First-principles data

LDA predicts that Li2AlGaC2 (P-4m2) has an energy of mixing from LiGaC and LiAlC in the F-43m structure of 1.509 meV/atom.